Simulation summary

Calculations on Hf3S2Se3Te (P3m1, no. 156) ((0001) plane strained biaxially by -2.4%, remaining dimensions unchanged) with r²SCAN+D3(BJ) (remark: without LO-TO splitting) yield a maximum zone-center phonon frequency (no LO-TO splitting) of 320 cm^-1.

With PET-OMat-S (machine-learned potential), we obtain for SrMnIrP2 (I-4m2) (remark: without LO-TO splitting) a maximum zone-center phonon frequency (no LO-TO splitting) of 384 cm^-1.

Calculations on silver trifluoride (P6322, no. 182) (at the lattice parameters of CuF3) with r²SCAN (remark: without LO-TO splitting) yield a maximum zone-center phonon frequency (no LO-TO splitting) of 638 cm^-1.

Calculations on Co2AlSi (Fm-3m) (+1.6% biaxial strain in the (110) plane) with r²SCAN (remark: without LO-TO splitting) yield a maximum zone-center phonon frequency (no LO-TO splitting) of 378 cm^-1.

Calculations on PbAl4Sb4S (R3m) (on the lattice of CdAl4Sb4S) with HSE (remark: without LO-TO splitting) yield a maximum zone-center phonon frequency (no LO-TO splitting) of 460 cm^-1.

With r²SCAN, we obtain for B2NP (Pmc21, no. 26) (+1.2% biaxial strain parallel to (001)) (remark: without LO-TO splitting) a maximum zone-center phonon frequency (no LO-TO splitting) of 936 cm^-1.

With PET-OMat-S (machine-learned potential), we obtain for In2Ga3As3Sb2 (R3m, no. 160) (remark: without LO-TO splitting) a maximum zone-center phonon frequency (no LO-TO splitting) of 238 cm^-1.

Calculations on CaTe (F-43m) with r²SCAN (remark: without LO-TO splitting) yield a maximum zone-center phonon frequency (no LO-TO splitting) of 178 cm^-1.

Calculations on Ba2IrCu (R3m, no. 160) (pressure: 0.5 GPa) with r²SCAN (remark: without LO-TO splitting) yield a maximum zone-center phonon frequency (no LO-TO splitting) of 189 cm^-1.

With r²SCAN, we obtain for KLaBaF6 (P3, no. 143) (remark: doubtful; without LO-TO splitting) a maximum zone-center phonon frequency (no LO-TO splitting) of 392 cm^-1.

With HSE06+D3, we obtain for fluorine (I4/m, no. 87) (remark: without LO-TO splitting) a maximum zone-center phonon frequency (no LO-TO splitting) of 1096 cm^-1.

Calculations on Hg2ZnSeTe2 (Imm2) (at 3 GPa) with PET-OMat-S (machine-learned potential) (remark: without LO-TO splitting) yield a maximum zone-center phonon frequency (no LO-TO splitting) of 185 cm^-1.

Calculations on MnCo3Ga4 (P4/mmm, no. 123) (+2% [001] uniaxial strain) with GGA-PBEsol (remark: without LO-TO splitting) yield a maximum zone-center phonon frequency (no LO-TO splitting) of 260 cm^-1.

Calculations on K4AgCl5 (R-3m, no. 166) with PBEsol0 (remark: without LO-TO splitting) yield a maximum zone-center phonon frequency (no LO-TO splitting) of 214 cm^-1.

Calculations on Sn2Ge4SiC (Fmm2, no. 42) (+0.8% [001] uniaxial strain) with GGA-PBEsol (remark: without LO-TO splitting) yield a maximum zone-center phonon frequency (no LO-TO splitting) of 547 cm^-1.

Calculations on Cd4Zn3S6Se (R3m, no. 160) (pressure: 1 GPa) with HSE (remark: without LO-TO splitting) yield a maximum zone-center phonon frequency (no LO-TO splitting) of 338 cm^-1.

Calculations on ThSi2-type yttrium disilicide (+3% biaxial strain parallel to (110)) with optB88-vdW (remark: without LO-TO splitting) yield a maximum zone-center phonon frequency (no LO-TO splitting) of 370 cm^-1.

Experimentally, YNbO4 (M fergusonite (monoclinic), C2/c) has a highest zone-centre phonon of 832 cm⁻¹ (Raman-active modes only, Raman spectroscopy). Calculations on yttrium niobate (Cmc21, no. 36) with HSE (remark: without LO-TO splitting) yield a maximum zone-center phonon frequency (no LO-TO splitting) of 901 cm^-1.

Calculations on CaSnTe2 (R-3m) with PET-MAD-S 1.6 (machine-learned potential) (remark: without LO-TO splitting) yield a maximum zone-center phonon frequency (no LO-TO splitting) of 185 cm^-1.

With SevenNet-0 (machine-learned potential), we obtain for Ca2PtAuP2 (P-6m2, no. 187) (+3% biaxial strain parallel to (001)) (remark: without LO-TO splitting) a maximum zone-center phonon frequency (no LO-TO splitting) of 301 cm^-1.

Calculations on Cd3ZnSe3Te (Cm) (at 4.5 GPa) with r²SCAN (remark: without LO-TO splitting) yield a maximum zone-center phonon frequency (no LO-TO splitting) of 220 cm^-1.

Calculations on Mg3STe2 (P-3m1, no. 164) with GGA-PBEsol (remark: without LO-TO splitting) yield a maximum zone-center phonon frequency (no LO-TO splitting) of 302 cm^-1.

Calculations on LaTi2Ga2 (I4/mmm, no. 139) (at the lattice parameters of LaSc2Ga2) with GGA-PBEsol (remark: without LO-TO splitting) yield a maximum zone-center phonon frequency (no LO-TO splitting) of 198 cm^-1.

With GGA-PBEsol, we obtain for CaIrP (P-6m2, no. 187) (remark: without LO-TO splitting) a maximum zone-center phonon frequency (no LO-TO splitting) of 380 cm^-1.